Simulation summary

Within Boltzmann equation in the hybrid HSE06, spinel magnesium chromite (temperature: 600) (remark: without scattering by spins) is found to have a HSE06-BTE ⟨κ$_{l}$⟩ at 600 K of 24.56 W/m·K, a lattice thermal conductivity along the least conductive direction at 600 K (BTE, HSE06) of 24.56 W/m·K and a κ$_{L}$ anisotropy (max/min) at 600 K from the HSE06 phonon BTE of 1.00.